Calculated properties

When a Ge substitutional on Al neighboring a Ca substitutional on Al (Ge_{Al}–Ca_{Al}) in alpha-Al2O3 (space group No. 167) (charge +2, spin 1, about C1 symmetry, nucleus: Al with 6 O at 1.80 to 2.15 Å, 5.86 Å from the atom with the most spin) is calculated with DD-PBE0 on HSE06 geometries, the ²⁷Al nuclear quadrupole coupling constant (NQCC) is -7.06 MHz and the atomic spin population (Voronoi partitioning) is -0.008 electrons.